When HfNi5As [P4/mmm] is calculated with hybrid DFT (HSE06), the DOS within ~0.2 eV of E$_{F}$ is 0.298 states/eV per atom. We ran DFT (r2SCAN) on rhombohedral Al$_{2}$Co$_{3}$Ti$_{3}$ [R32, rhombohedral] (on the lattice of Mo3Co3Al2) and found that its DOS within ~0.2 eV of E$_{F}$ is 0.843 states/eV per atom. We ran DFT-PBEsol on TiCr5Ga2 [P-4m2] (+3% uniaxial strain along [100], other dimensions held) and found that its DOS within ~0.2 eV of E$_{F}$ is 0.795 states/eV per atom, its elastic strain energy is 11.53 meV/atom and its uniaxial stress (tension positive) is 9.978 GPa. When cubic AlRhRuTi [F$\bar{4}$3m, cubic] (-1.2% biaxial strain in the (110) plane) is calculated with DFT-PBEsol, the DOS within ~0.2 eV of E$_{F}$ is 0.064 states/eV per atom, the elastic strain energy is 5.620 meV/atom and the average in-plane normal stress (+ tensile, − compressive) is -5.576 GPa. We ran hybrid DFT (HSE06) on tetragonal Co$_{2}$RuTa [I4/mmm, tetragonal] and found that its DOS within ~0.2 eV of E$_{F}$ is 0.467 states/eV per atom and its average v$_{F}$ is 5.065 10⁵ m/s. When tetragonal W$_{5}$Nb$_{4}$ [I4/mmm, tetragonal] is calculated with hybrid DFT (HSE06), the DOS within ~0.2 eV of E$_{F}$ is 0.510 states/eV per atom. We ran DFT-PBEsol on hexagonal tin selenide (SnSe) [P6$_{3}$/mmc, hexagonal] (on the lattice of SnS) and found that its DOS within ~0.2 eV of E$_{F}$ is 0.250 states/eV per atom and its average v$_{F}$ is 7.584 10⁵ m/s. We ran DFT-PBEsol on tetragonal BiBaSr [I4/mmm, tetragonal] (on the lattice of SrBaSb) and found that its DOS within ~0.2 eV of E$_{F}$ is 0.516 states/eV per atom. We ran PBEsol+SOC on Mn6Ga2C [Fm-3m] and found that its DOS within ~0.2 eV of E$_{F}$ is 0.650 states/eV per atom, its largest local magnetic moment (spin contribution) is 1.922 Bohr magnetons and its largest orbital moment magnitude on any atom is 0.023 Bohr magnetons. When monoclinic AuFeAs$_{4}$ [P2/m, monoclinic] is calculated with DFT-PBEsol, the DOS within ~0.2 eV of E$_{F}$ is 0.428 states/eV per atom. We ran TM on tetragonal Sn$_{2}$GePb [I$\bar{4}$2d, tetragonal] (+0.75% uniaxial strain along [001]) and found that its DOS within ~0.2 eV of E$_{F}$ is 0.102 states/eV per atom. When tetragonal Cd$_{5}$Cu$_{4}$Mn [P4/mmm, tetragonal] is calculated with DFT-PBEsol, the DOS within ~0.2 eV of E$_{F}$ is 0.391 states/eV per atom, the largest local magnetic moment (spin contribution) is 3.550 Bohr magnetons and the atomic orbital magnetic moment (most magnetic element) is 0.008 Bohr magnetons.